DFT results

Calculations on MnNi₃Lu₂Ge₄ (#115) with MACE-MPA-0 (machine-learned potential) yield a formation energy per atom of -0.60 eV atom⁻¹.